With rev-vdW-DF2, we obtain for Mo(PhEt)2 adsorbed on Mo(110) precovered with 9.1 H per nm² (1.75 nm² cell, PhEt: ethylbenzene) a shortest bond from adsorbate C to surface Mo of 2.26 Å, a longest C-C bond length within the adsorbate of 1.53 Å and a longest Mo-C bond length within the adsorbate of 2.45 Å.